Calculated properties

At the r²SCAN+D3(BJ) level, the (11-20) surface of Mg2Cd2S3Te (P3m1, #156) (4.2 Å slab) shows a calculated smallest direct gap of 3.118 eV. According to rev-vdW-DF2, Au substituting for Ge in HfGeO4 (I41/a) (1 in 4) (remark: doubtful: it includes the strain energy of another functional's geometry) has a substitution energy of 6.87 eV. At the HSE level, the (001) surface of Sc2Ti2Sn2N (I4/mmm, #139) (22.1 Å slab) shows a calculated band gap of 0.00 eV. At the GGA-PBEsol level, Ba6IrO2 (C2/m, #12) (remark: without LO-TO splitting) shows a highest zone-center phonon frequency of 354 cm⁻¹. According to HISS+SOC, SrPd2Sb (Pnma, #62) has a calculated band gap of 0.00 eV. At the GGA-PBEsol level, HfTiInN (P-3m1, #164) shows a density of states within about 0.2 eV of the Fermi level of 0.406 states/eV per atom, a shear modulus (Hill average) of 98.91 GPa, a Young's modulus (Hill average) of 243.9 GPa, an elastic constant C11 of 288.6 GPa, an elastic constant C12 of 87.11 GPa and an elastic constant C13 of 87.28 GPa. According to MACE-MPA-0 (machine-learned potential), Y5Pd4In (P4/mmm) has a volume of 22.9 Å³ per atom. At the PET-MAD-S 1.6 (machine-learned potential) level, Ga3Al2P4Sb (Cm, #8) shows a formation energy of -0.50 eV per atom. At the r²SCAN level, Y2Cd2AlGa (Amm2) shows a density of states within about 0.4 eV of the Fermi level of 0.530 states/eV per atom and an energy of mixing from YCdAl and YCdGa in the P63/mmc structure of 1.759 meV/atom. At the AM05 level, Cd incorporated on the Ca sublattice (CdCa) in Ba2CaBiO6 (R-3, #148) (site fraction 1/4) shows a density of states within about 0.4 eV of the Fermi level of 0.828 states/eV per atom. At the r²SCAN level, the (001) surface of Sc3BiTe2 (Immm, #71) (12.4 Å slab) shows a density of states within about 0.2 eV of the Fermi level of 0.807 states/eV per atom. At the r²SCAN level, the (10-11) surface of Nb7Rh6 (R-3m, #166) (13.3 Å slab) shows a mean distance to the nearest neighbour of 2.617 Å, a distance between the film's outermost nuclei of 12.67 Å and a shortest distance between two atoms of 2.549 Å. At the HSE06+D3 level, a sheet of HRhS2 (Pmn2_1, #31) (1-layer) shows a height between the outermost atoms of 6.113 Å, a lattice constant a of 3.512 Å and a lattice constant b of 4.584 Å. According to r²SCAN, Na4NpO5 (I4/m) has a net magnetic moment of 0.10 μB per atom. According to PBEsol+SOC, Sn incorporated on the I sublattice (SnI) (site 3 of 4) in BaPdI4O12 (P1, #1) (Sn doping level: 25%) has a net spin moment of the cell of 0.992 μB, a largest spin moment on one atom of 0.433 μB and a largest orbital moment on one atom, in size of 0.131 μB. According to AM05, Mg3Zn4Se7 (R3m, #160) (remark: doubtful: it includes the strain energy of another functional's geometry) has a formation energy of -0.88 eV per atom.